Task: estimate the PET-OMat-S (machine-learned potential) result for monoclinic NiCo3Mo4Ge4 in Pm, #6.
Answer: incompressibility 209 GPa

Task: estimate the HSE06 result for monoclinic Y4Se3STe2 in C2, #5.
Answer: incompressibility 44 GPa

Q: What does rVV10 give for rhombohedral Bi8Te3 in R-3m, #166?
A: The incompressibility is 34 GPa.

Task: estimate the r2SCAN result for Sr2Ca2MgCdP4 in Cm.
Answer: incompressibility 49 GPa

Q: What does PBEsol give for monoclinic Al2PdLa2 in C2/m, #12?
A: The incompressibility is 58 GPa.

Q: What does PBEsol give for Sn3CuAg2 in R-3c?
A: The incompressibility is 81 GPa.

Task: estimate the LDA result for tetragonal BiIn2Au2Sb in P-4m2, #115.
Answer: incompressibility 82 GPa

Q: What does EAM (force field) give for monoclinic Pt5PdCo4Fe2 in Cm, #8?
A: The incompressibility is 210 GPa.

Q: What does MACE-MPA-0 (machine-learned potential) give for monoclinic Mo5V4 in C2/m, #12?
A: The incompressibility is 276 GPa.

Q: What does r2SCAN give for CsSrBiBr6 in P312?
A: The incompressibility is 9 GPa.

Q: What does PBEsol give for monoclinic Zr3PbSrO8 in Cm, #8?
A: The incompressibility is 105 GPa.

Q: What does PET-OMat-S (machine-learned potential) give for tetragonal PdMoTa2 in P4/mmm, #123?
A: The incompressibility is 205 GPa.

Q: What does PBEsol give for orthorhombic SnZn5Ca6 in Immm, #71?
A: The incompressibility is 38 GPa.

Q: What does PET-OMat-S (machine-learned potential) give for monoclinic BiIrP in P21/c, #14?
A: The incompressibility is 128 GPa.

Task: estimate the r2SCAN result for orthorhombic MnV2Ti in Immm, #71.
Answer: incompressibility 191 GPa

Task: estimate the MEAM (force field) result for trigonal Ni3Co8Fe in P-31m, #162.
Answer: incompressibility 211 GPa